First-principles data

Crystal  Symmetry  Functional  Average B-site bond length (first coordination sphere) [angstrom]
monoclinic Ga2B2N3As  Cm  r2SCAN  1.675